DFT results

We ran a mean-field microkinetic model on r2SCAN+rVV10//rev-vdW-DF2 (worse than guessing on published processes) on thermal ALD cycle [RhCl(CO)$_2$]2/purge/NH$_3$/purge for Rh growth on Rh(211) (doses: 10 Pa for 2 s then 100 Pa for 10 s, with 5 s purges) (remark: this model missed its lab check; every site acts as a step edge in the model; the model has no sink for the precursor's carbon, so any that stays limits growth; the slab's lower magnetic state isn't used) and found that its lower limit of the ALD temperature window (scanned from 50 to 400 °C) is 50 °C.
We ran a mean-field microkinetic model on r2SCAN+rVV10//rev-vdW-DF2 (worse than guessing on published processes) on Ru-on-Ru(0001) thermal ALD (Ru(CH$_2$CHCH$_2$)$_2$(cod) → H$_2$O) (doses: 10 Pa for 2 s then 100 Pa for 10 s, with 5 s purges, cod: 1,5-cyclooctadiene) (remark: this model missed its lab check; the model has no sink for the precursor's carbon, so any that stays limits growth) and found that its lower limit of the ALD temperature window (scanned from 50 to 400 °C) is 375 °C.
When plasma-free, thermal ALD of MnP-type RhSi on its own Si-terminated (011) face (indexed with b < a < c), dosing [RhCl(CO)$_2$]2 before SiH$_3$CH$_3$ (doses: 10 Pa for 2 s then 100 Pa for 10 s, with 5 s purges) is calculated with a mean-field microkinetic model on optB88-vdW//rev-vdW-DF2 (worse than guessing on published processes) (remark: this model missed its lab check; growth from the precursor alone may be false; the model has no sink for the precursor's carbon, so any that stays limits growth; some by-products' volatility is assumed; saturation is unsure, as dense layers rebuild the surface; a dose's limit may be the assumed depth at some temperatures; near this end, growth that counts as self-limited may still rise with the dose), the lower limit of the ALD temperature window (scanned from 50 to 400 °C) is 350 °C.
We ran a mean-field microkinetic model on optB88-vdW//rev-vdW-DF2 (worse than guessing on published processes) on thermal atomic layer deposition of Mo on the (321) face of molybdenum from allyldicarbonyl(cyclopentadienyl)molybdenum(II) and then H$_2$O (doses: 10 Pa for 2 s then 100 Pa for 10 s, with 5 s purges) (remark: this model missed its lab check; every site acts as a step edge in the model; the precursor already loosens a ligand as it lands; the model has no sink for the precursor's carbon, so any that stays limits growth; saturation is unsure, as dense layers rebuild the surface) and found that its lower limit of the ALD temperature window (scanned from 50 to 400 °C) is 325 °C.
We ran a mean-field microkinetic model on optB88-vdW//rev-vdW-DF2 (worse than guessing on published processes) on thermal ALD of TiSi2 on Si-terminated C54-TiSi2(111) from TiCl4, then SiH4, then H2 (doses: 10 Pa for 2 s then 100 Pa for 10 s then 100 Pa for 10 s, with 5 s purges) (remark: this model missed its lab check; some by-products' volatility is assumed; saturation is unsure, as dense layers rebuild the surface) and found that its lower limit of the ALD temperature window (scanned from 50 to 400 °C) is 225 °C and its ALD window upper limit (scan range 50–400 °C) is 400 °C.
We ran a mean-field microkinetic model on r2SCAN+rVV10//rev-vdW-DF2 (worse than guessing on published processes) on thermally activated atomic layer deposition of Ir on iridium (111) from (η⁵-C5H5)Ir(1,5-COD), NH$_3$ and H$_2$ dosed in that order (doses: 10 Pa for 2 s then 100 Pa for 10 s then 100 Pa for 10 s, with 5 s purges, cod: 1,5-cyclooctadiene) (remark: this model missed its lab check; the model has no sink for the precursor's carbon, so any that stays limits growth) and found that its lower limit of the ALD temperature window (scanned from 50 to 400 °C) is 325 °C.
We ran a mean-field microkinetic model on r2SCAN+rVV10//rev-vdW-DF2 (worse than guessing on published processes) on thermal ALD of MoSi$_2$ films on a (10-11)-oriented, Si-terminated hexagonal MoSi$_2$ substrate by successive exposures to MoF$_5$ and SiH$_3$Cl (doses: 10 Pa for 2 s then 100 Pa for 10 s, with 5 s purges) (remark: this model missed its lab check; some by-products' volatility is assumed; saturation is unsure, as dense layers rebuild the surface; a dose's limit may be the assumed depth at some temperatures) and found that its lower limit of the ALD temperature window (scanned from 50 to 400 °C) is 350 °C and its ALD window upper limit (scan range 50–400 °C) is 400 °C.
When thermal ALD of NiSi$_2$ on Si-terminated NiSi$_2$(111) using NiCp2 followed by Si$_3$H$_8$ (doses: 10 Pa for 2 s then 100 Pa for 10 s, with 5 s purges) is calculated with a mean-field microkinetic model on r2SCAN+rVV10//rev-vdW-DF2 (worse than guessing on published processes) (remark: this model missed its lab check; growth from the precursor alone may be false; the model has no sink for the precursor's carbon, so any that stays limits growth; a dose's limit may be the assumed depth at some temperatures), the lower limit of the ALD temperature window (scanned from 50 to 400 °C) is 175 °C.